At the DFT-PBEsol level, CdZnSSe in P3m1 (-0.8% biaxial strain in the (0001) plane) shows a volume per atom of 23 Å³ per atom. At the DFT-HSE06 level, SbCrF<sub>6</sub> in R-3, #148 (remark: doubtful: it relaxed to a cell whose proportions differ from the given one's by over 8%) shows a magnetization M of 0.4 μB per atom. At the DFT-r2SCAN level, ordered In₀.₅Al₀.₅GaO₃ in Cm shows a lowest optical-branch frequency at the BZ center (negative for an imaginary mode) of 103.9 cm⁻¹. At the HSE12s level, Ti<sub>3</sub>NbMoSi<sub>3</sub> in P4mm, #99 (lattice fixed to that of Ti<sub>3</sub>NbMoAl<sub>3</sub>) shows a magnetization M of 0.2 μB per atom. At the DFT-HSE06 level, RuRh3Al4 in P4/mmm (remark: without LO-TO splitting) shows a top zone-centre optical mode of 431 cm⁻¹. According to DFT-HSE06, Ba<sub>2</sub>SrO<sub>3</sub> in Cmcm, #63 (external pressure of 3 GPa) has a calculated minimum vertical band gap of 4.066 eV. According to DFT-PBEsol, ScAl<sub>2</sub>F<sub>9</sub> in P-3m1, #164 (remark: doubtful) has an average electron effective mass of 4.79 m_e. At the MS2 level, Sr4SnP in P4/mmm shows a formation energy of -0.7 eV atom⁻¹. According to DFT-HSE06, SrMgCu2Cd2 in P-3m1 has an electronic density of states near the Fermi level (within about 0.2 eV) of 0.361 states/eV per atom. At the DFT-HSE06 level, BaLaTe<sub>2</sub> in R-3m, #166 ((0001) plane strained biaxially by +2%, remaining dimensions unchanged) shows an electronic density of states near the Fermi level (within about 0.2 eV) of 0.447 states/eV per atom, an avg. Fermi velocity v<sub>F</sub> of 5.808 10⁵ m/s, an energy relative to the unstrained structure of 8.538 meV atom⁻¹ and a mean biaxial stress (tension positive) of 1.710 GPa. According to PET-MAD-S 1.6 (machine-learned potential), Al<sub>2</sub>WMo in P4mm, #99 has an incompressibility of 169 GPa. According to DFT-r2SCAN, Hf<sub>4</sub>AlAsN<sub>2</sub> in P-6m2, #187 has a basal-plane ρ<sub>e</sub>-ph at room temperature of 33.46 micro-ohm cm, a phonon contribution to the c-axis resistivity at room temperature of 50.03 micro-ohm cm, a total EPC strength λ of 0.408 and an average distance an electron travels between collisions at room temperature of 6.239 nm.